Computed values

compound & symmetry & functional & result \\
\hline
ZrFe$_{4}$B$_{4}$ & P4$_{2}$/nmc & r2SCAN meta-GGA & ΔH$_{f}$ -0.31 eV per atom \\
Hf$_{4}$AuC$_{2}$As & P$\bar{6}$m2 & r2SCAN meta-GGA & Hf 5d orbital occupancy per atom 2.9; Au 5d orbital occupancy per atom 9.5; occupied Au 5d band centre relative to E$_{F}$ -5.01 eV; C 2p orbital occupancy per atom 3.4; occupied C 2p band centre relative to E$_{F}$ -3.52 eV; As 4s orbital occupancy per atom 1.5 \\